Relaxed structures from a DFT study of hexafluorobutadiene adsorbed on bare β-Si3N4(0001)

They can include metastable forms and reference structures, such as a clean host or a free molecule. Learned potentials proposed many of the starting structures, and made any amorphous part.

A slab (C4F6H18N60Si45), relaxed in r2SCAN+rVV10 with the first 60 atoms held:
133
Lattice="13.1581 0 0 -6.5791 11.3953 0 0 0 28" pbc="T T F"
H 10.907 0.976 5
H 6.859 1.361 5
H 1.971 1.461 5
H 4.328 4.775 5
H 0.28 5.159 5
H 8.55 5.26 5
H -2.251 8.573 5
H 6.859 8.957 5
H 1.971 9.058 5
H 4.546 1.866 5.36
H -0.657 2.727 5.36
H 9.268 3.005 5.359
H -2.033 5.664 5.36
H 5.922 6.525 5.36
H 2.689 6.803 5.359
H 4.546 9.463 5.36
H -0.657 10.323 5.36
H -3.89 10.602 5.359
N 8.772 0 6.197
Si 10.487 0.212 6.197
Si 7.731 1.379 6.197
Si 1.52 2.207 6.197
N -0.203 2.392 6.197
N 4.609 2.426 6.197
N 8.752 2.779 6.197
N 2.193 3.798 6.197
Si 3.908 4.011 6.197
Si 1.152 5.177 6.197
Si 8.099 6.006 6.197
N -1.97 6.225 6.197
N 6.376 6.191 6.197
N 2.173 6.577 6.197
N -4.386 7.597 6.197
Si -2.672 7.809 6.197
Si 7.731 8.975 6.197
Si 1.52 9.804 6.197
N -0.203 9.989 6.197
N 4.609 10.023 6.197
N -4.406 10.375 6.197
N 4.386 0 7.649
N 10.985 1.02 7.649
N 1.97 1.372 7.649
N 6.782 1.406 7.649
Si 5.059 1.591 7.649
Si -1.152 2.42 7.649
Si 9.251 3.586 7.649
N -2.193 3.799 7.649
N 4.406 4.818 7.649
N 0.203 5.205 7.649
N 8.549 5.171 7.649
Si -1.52 5.389 7.649
Si 5.427 6.218 7.649
Si 2.672 7.384 7.649
N 4.386 7.597 7.649
N -2.173 8.617 7.649
N 1.97 8.969 7.649
N 6.782 9.003 7.649
Si 5.059 9.188 7.649
Si -1.152 10.017 7.649
Si -3.908 11.183 7.649
Si 10.491 0.186 9.072
Si 7.75 1.404 9.105
Si 1.487 2.209 9.071
N -0.231 2.353 9.116
N 4.63 2.421 9.124
N 8.739 2.816 9.102
N 2.19 3.804 9.125
Si 3.911 3.996 9.073
Si 1.164 5.211 9.071
Si 8.077 6.005 9.072
N -1.927 6.22 9.11
N 6.351 6.158 9.108
N 2.167 6.617 9.116
N -4.389 7.601 9.112
Si -2.661 7.783 9.07
Si 7.742 9 9.074
Si 1.485 9.797 9.082
N -0.242 9.95 9.116
N 4.653 10.015 9.108
N -4.424 10.421 9.115
N 2.186 11.382 9.116
N 10.884 1.034 10.534
N 4.35 4.828 10.541
N 0.223 5.133 10.537
N 8.622 5.238 10.529
N -2.276 8.627 10.545
N 6.81 8.917 10.547
N 6.809 1.337 10.555
N 2.044 1.446 10.55
Si 5.118 1.532 10.552
Si -1.198 2.399 10.63
Si 9.243 3.578 10.64
N 10.963 3.797 10.577
Si -1.516 5.37 10.629
Si 5.431 6.231 10.625
Si 2.679 7.412 10.639
N 4.392 7.604 10.595
N 2.002 9.021 10.563
Si 5.074 9.198 10.64
Si -1.171 9.983 10.642
Si -3.921 11.196 10.64
N -2.201 11.392 10.623
Si 1.298 2.337 11.778
Si 1.339 5.244 11.791
Si 7.931 6.121 11.793
Si -2.705 7.565 11.795
Si -5.205 9.044 11.792
Si 1.327 9.986 11.804
Si 3.805 11.388 11.781
Si 3.84 3.95 11.862
Si 7.748 1.529 12.038
N -0.273 2.372 12.04
N 4.723 2.504 11.993
N 8.705 2.845 12.009
N -1.92 6.193 12.04
N 6.346 6.162 12.032
N 2.257 6.536 12.028
N -0.258 9.929 12.037
N 4.625 10.027 12.022
N -4.415 10.414 12.04
N 2.166 3.767 12.243
N 8.739 0.02 12.26
N 8.774 7.581 12.26
C 5.007 2.082 13.328
F 4.452 4.48 13.501
C 6.519 1.604 13.56
F 4.174 1.036 13.709
C 4.66 3.244 14.226
F 6.482 0.467 14.297
F 7.09 2.554 14.392
C 4.516 3.366 15.536
F 4.184 4.466 16.142
F 4.703 2.366 16.339

A slab (C4F6H18N60Si45), relaxed in r2SCAN+rVV10 with the first 60 atoms held:
133
Lattice="13.1581 0 0 -6.5791 11.3953 0 0 0 28" pbc="T T F"
H 10.907 0.976 5
H 6.859 1.361 5
H 1.971 1.461 5
H 4.328 4.775 5
H 0.28 5.159 5
H 8.55 5.26 5
H -2.251 8.573 5
H 6.859 8.957 5
H 1.971 9.058 5
H 4.546 1.866 5.36
H -0.657 2.727 5.36
H 9.268 3.005 5.359
H -2.033 5.664 5.36
H 5.922 6.525 5.36
H 2.689 6.803 5.359
H 4.546 9.463 5.36
H -0.657 10.323 5.36
H -3.89 10.602 5.359
N 8.772 0 6.197
Si 10.487 0.212 6.197
Si 7.731 1.379 6.197
Si 1.52 2.207 6.197
N -0.203 2.392 6.197
N 4.609 2.426 6.197
N 8.752 2.779 6.197
N 2.193 3.798 6.197
Si 3.908 4.011 6.197
Si 1.152 5.177 6.197
Si 8.099 6.006 6.197
N -1.97 6.225 6.197
N 6.376 6.191 6.197
N 2.173 6.577 6.197
N -4.386 7.597 6.197
Si -2.672 7.809 6.197
Si 7.731 8.975 6.197
Si 1.52 9.804 6.197
N -0.203 9.989 6.197
N 4.609 10.023 6.197
N -4.406 10.375 6.197
N 4.386 0 7.649
N 10.985 1.02 7.649
N 1.97 1.372 7.649
N 6.782 1.406 7.649
Si 5.059 1.591 7.649
Si -1.152 2.42 7.649
Si 9.251 3.586 7.649
N -2.193 3.799 7.649
N 4.406 4.818 7.649
N 0.203 5.205 7.649
N 8.549 5.171 7.649
Si -1.52 5.389 7.649
Si 5.427 6.218 7.649
Si 2.672 7.384 7.649
N 4.386 7.597 7.649
N -2.173 8.617 7.649
N 1.97 8.969 7.649
N 6.782 9.003 7.649
Si 5.059 9.188 7.649
Si -1.152 10.017 7.649
Si -3.908 11.183 7.649
N 8.776 0.001 9.116
Si 10.503 0.187 9.075
Si 7.737 1.399 9.075
Si 1.493 2.217 9.071
N -0.232 2.359 9.108
N 4.653 2.421 9.106
N 8.733 2.814 9.102
N 2.194 3.81 9.116
Si 3.926 3.98 9.106
Si 1.166 5.203 9.073
Si 8.092 6 9.098
N -1.939 6.213 9.106
N 6.361 6.172 9.13
N 2.171 6.62 9.111
N -4.38 7.592 9.122
Si -2.653 7.785 9.068
Si 7.75 8.994 9.072
Si 1.492 9.811 9.068
N -0.227 9.962 9.106
N 4.655 10.006 9.12
N -4.431 10.417 9.114
N 10.906 1.024 10.544
N 6.793 1.301 10.532
N 2.026 1.452 10.532
N 0.218 5.129 10.534
Si 5.357 6.188 10.542
N -2.249 8.659 10.518
N 2.037 9.041 10.535
N 4.38 0.015 10.585
Si -1.163 2.403 10.637
Si 9.254 3.569 10.623
N 10.962 3.793 10.585
N 4.343 4.829 10.571
N 8.556 5.201 10.564
Si -1.509 5.373 10.62
Si 2.649 7.408 10.632
N 6.813 8.875 10.557
Si 5.088 9.194 10.647
Si -1.172 10.036 10.62
Si -3.91 11.232 10.63
Si 5.052 1.611 10.653
N 4.401 7.59 10.674
Si 7.916 1.424 11.79
Si 1.353 2.385 11.779
Si 1.358 5.241 11.788
Si -2.678 7.645 11.788
Si -5.178 9.086 11.769
Si 1.323 9.928 11.795
Si 3.855 11.378 11.795
N -0.232 2.366 12.027
N 4.682 2.457 12.02
N 8.794 2.738 12
Si 3.969 3.917 12.041
Si 8.289 6 12.032
N -2 6.211 11.995
N 2.094 6.648 12.003
N -0.258 9.949 12.03
N 4.647 10.007 12.045
N -4.41 10.457 12.034
N 6.436 6.015 12.087
N 2.188 3.81 12.238
N -4.364 7.648 12.236
N 2.178 11.363 12.262
C 5.922 5.655 13.214
F 8.749 5.17 13.27
C 4.59 5.044 13.535
C 3.705 6.055 14.155
F 5.13 7.918 14.158
F 6.663 5.739 14.292
C 3.976 7.333 14.407
F 4.871 4.079 14.535
F 2.507 5.594 14.537
F 3.104 8.171 14.9

A slab (C4F6H18N60Si45), relaxed in r2SCAN+rVV10 with the first 60 atoms held:
133
Lattice="13.1581 0 0 -6.5791 11.3953 0 0 0 28" pbc="T T F"
H 10.907 0.976 5
H 6.859 1.361 5
H 1.971 1.461 5
H 4.328 4.775 5
H 0.28 5.159 5
H 8.55 5.26 5
H -2.251 8.573 5
H 6.859 8.957 5
H 1.971 9.058 5
H 4.546 1.866 5.36
H -0.657 2.727 5.36
H 9.268 3.005 5.359
H -2.033 5.664 5.36
H 5.922 6.525 5.36
H 2.689 6.803 5.359
H 4.546 9.463 5.36
H -0.657 10.323 5.36
H -3.89 10.602 5.359
N 8.772 0 6.197
Si 10.487 0.212 6.197
Si 7.731 1.379 6.197
Si 1.52 2.207 6.197
N -0.203 2.392 6.197
N 4.609 2.426 6.197
N 8.752 2.779 6.197
N 2.193 3.798 6.197
Si 3.908 4.011 6.197
Si 1.152 5.177 6.197
Si 8.099 6.006 6.197
N -1.97 6.225 6.197
N 6.376 6.191 6.197
N 2.173 6.577 6.197
N -4.386 7.597 6.197
Si -2.672 7.809 6.197
Si 7.731 8.975 6.197
Si 1.52 9.804 6.197
N -0.203 9.989 6.197
N 4.609 10.023 6.197
N -4.406 10.375 6.197
N 4.386 0 7.649
N 10.985 1.02 7.649
N 1.97 1.372 7.649
N 6.782 1.406 7.649
Si 5.059 1.591 7.649
Si -1.152 2.42 7.649
Si 9.251 3.586 7.649
N -2.193 3.799 7.649
N 4.406 4.818 7.649
N 0.203 5.205 7.649
N 8.549 5.171 7.649
Si -1.52 5.389 7.649
Si 5.427 6.218 7.649
Si 2.672 7.384 7.649
N 4.386 7.597 7.649
N -2.173 8.617 7.649
N 1.97 8.969 7.649
N 6.782 9.003 7.649
Si 5.059 9.188 7.649
Si -1.152 10.017 7.649
Si -3.908 11.183 7.649
N 8.784 0 9.12
Si 10.51 0.191 9.073
Si 7.753 1.402 9.071
Si 1.493 2.212 9.069
N -0.225 2.368 9.104
N 4.663 2.422 9.117
N 8.729 2.821 9.113
N 2.188 3.798 9.111
Si 3.912 3.991 9.073
Si 1.138 5.185 9.112
Si 8.071 6.012 9.074
N -1.929 6.219 9.097
N 6.343 6.165 9.109
N 2.157 6.598 9.109
N -4.389 7.605 9.119
Si -2.656 7.775 9.101
Si 7.748 9.004 9.076
Si 1.507 9.814 9.085
N -0.218 9.977 9.117
N 4.638 10.008 9.111
N -4.409 10.421 9.114
N 10.92 1.054 10.527
N 2.048 1.447 10.532
N 4.299 4.851 10.542
N 8.586 5.241 10.538
Si 2.69 7.406 10.546
N 6.804 8.944 10.542
N 1.963 9 10.539
Si -1.232 9.993 10.518
N 4.405 0.004 10.649
N 6.824 1.269 10.555
Si 5.1 1.601 10.641
Si -1.162 2.439 10.621
Si 9.255 3.632 10.632
N -2.193 3.808 10.57
N 0.228 5.171 10.583
Si -1.537 5.412 10.645
Si 5.423 6.197 10.638
N 4.383 7.599 10.618
N -2.241 8.634 10.553
Si 5.085 9.187 10.63
Si -3.922 11.213 10.637
Si 10.485 0.046 11.802
Si 7.989 1.466 11.772
Si 1.355 2.357 11.788
Si 3.857 3.771 11.775
Si 7.934 6.194 11.787
Si -5.218 9.068 11.805
N -0.228 2.374 12.014
N 4.686 2.424 12.035
N 8.772 2.831 12.028
Si 1.115 5.184 12.049
N -2.012 6.238 11.98
N 6.346 6.165 12.028
N 2.101 6.617 11.996
Si -2.638 7.725 12.019
Si 1.716 9.763 12.045
N -0.161 9.863 12.045
N 4.602 10.015 12.013
N -4.446 10.453 12.023
N 2.206 3.795 12.222
N 8.803 0.025 12.259
N 8.744 7.631 12.262
C 2.382 7.288 13.17
C -0.692 9.599 13.182
F 0.295 5.252 13.38
C 2.251 8.612 13.368
C -1.952 8.79 13.502
F 2.843 6.515 14.158
F -2.808 9.604 14.169
F -0.015 9.906 14.264
F -1.484 7.886 14.427
F 2.678 9.139 14.538
